We ran GGA-PBEsol on a defect-free single crystal of face-centered cubic Cu (pulled normal to (55-1) at 0 K with the lateral lattice held and no shear, in its smallest cell, which allows no slip, tension positive) and found that its normal stress at 0% elongation is 0.1 GPa, its normal stress at 3% elongation is 6.6 GPa, its normal stress at 6% elongation is 11.6 GPa, its normal stress at 9% elongation is 15.5 GPa, its normal stress at 12% elongation is 18.4 GPa and its normal stress at 15% elongation is 20.0 GPa.